At the r²SCAN level, Ca3PdAu (P21/c) shows an enthalpy of formation of -0.66 eV atom⁻¹.

At the r²SCAN level, LuCoH3 (Cmcm) shows an enthalpy of formation of -0.53 eV atom⁻¹.

According to r2SCAN+rVV10, C13H16N2O2 (Cc) has an enthalpy of formation of -0.18 eV atom⁻¹.

At the r²SCAN level, Cm4NiRh3 (Pmm2) shows an enthalpy of formation of -0.66 eV atom⁻¹.

According to r²SCAN, La2Pt4CuSb3 (P-4m2) has an enthalpy of formation of -0.93 eV atom⁻¹.

According to r²SCAN, Zr4NiN2 (Cmcm) has an enthalpy of formation of -1.31 eV atom⁻¹.

At the r²SCAN level, ScAgIn2 (P4/mmm) shows an enthalpy of formation of -0.36 eV atom⁻¹.

According to r2SCAN+U, CaLaCoO4 (I4mm) has an enthalpy of formation of -2.73 eV atom⁻¹.

According to r²SCAN, Pd12Sn3As (P4/mmm) has an enthalpy of formation of -0.42 eV atom⁻¹.

According to r²SCAN, Sc2Fe3Si (R-3m) has an enthalpy of formation of -0.41 eV atom⁻¹.

According to r²SCAN, La2RuIr3 (P63/mmc) has an enthalpy of formation of -0.61 eV atom⁻¹.

According to r2SCAN+rVV10, CdBiSb (P1) has an enthalpy of formation of 0.06 eV atom⁻¹.

At the r²SCAN level, Rb3LiZn2F9 (P-3m1) shows an enthalpy of formation of -2.72 eV atom⁻¹.

According to r²SCAN, TiNiPdPt (I-4m2) has an enthalpy of formation of -0.63 eV atom⁻¹.

At the r2SCAN+U level, LiTlUBr6 (P-31c) shows an enthalpy of formation of -1.51 eV atom⁻¹.

At the r²SCAN level, ScZr3 (Pmmn) shows an enthalpy of formation of -0.01 eV atom⁻¹.